DFT results

compound	symmetry	system	functional	E_form [eV atom⁻¹]
Bi₂SSe₂	-	freestanding sheet	PET-OMat-S (machine-learned potential)	-0.39
hafnium tin oxide (Hf₃SnO₈)	#115	-	SevenNet-l3i5 (machine-learned potential)	-2.99